DFT results

[PBEsol on HSE06 geometries] monoclinic HfO2 in P21/c, W on Hf's site next to Y on Hf's site, charge 0, spin 1/2, about C1 symmetry, nucleus: W with 7 O at 1.92 to 2.22 Å, part of the defect and with the most spin (remark: transition-metal guests' couplings missed their lab check; the orbital term is left out, and may be large; the isotropic part lacks core polarization): axial ¹⁸³W hyperfine coupling b (A∥ = a + 2b) = 35.3 MHz
[DD-PBE0 on HSE06 geometries] HfZrO4 (hafnium zirconium oxide) in Pc, La–W complex (La_Zr–W_Hf), polar orthorhombic phase, Hf and Zr in alternate (001) planes, charge -3, spin 1, about C1 symmetry, nucleus: W with 6 O at 2.07 to 2.29 Å and 1 Zr at 2.85 Å, part of the defect and with the most spin (remark: transition-metal guests' couplings missed their lab check; the orbital term is left out, and may be large; the isotropic part lacks core polarization): axial ¹⁸³W hyperfine coupling b (A∥ = a + 2b) = -3.77 MHz